DFT results

PBE+D3+SOC gives trigonal BrMg2P [P3m1] a volume of 23 Å3/atom.